Calculated properties

We ran PBEsol on an Al4PtCa(1 1 0) slab (Cmcm) (film thickness 8.1 Å) and found that its DOS near E_F (about ±0.2 eV) is 0.452 states/eV per atom.
We ran optB88-vdW on a RuWV(1 0 0) slab (P4/nmm) (film thickness 4.5 Å) and found that its DOS near E_F (about ±0.2 eV) is 0.876 states/eV per atom, its spin polarization P close to the Fermi level is 17.85 % and its maximum local spin moment is 0.991 Bohr magnetons.